First-principles data

Task: estimate the PBE result for In₂Al₂O₃S₃ in No. 146 (at 10 GPa).
Answer: volume 13.7 Å³/atom

Q: What does PBE give for InY3Al2N6 in P3m1?
A: The volume is 15.4 Å³/atom.